First-principles data

Task: estimate the rev-vdW-DF2 result for the reaction CH2C(CH)CH2* → CH2C(C)CH2* + H* on Al/Cu-terminated η2-CuAl(001) (axes b < c < a) (remark: this method missed its lab check).
Answer: transition-state energy relative to the adsorbed reactant 1.47 eV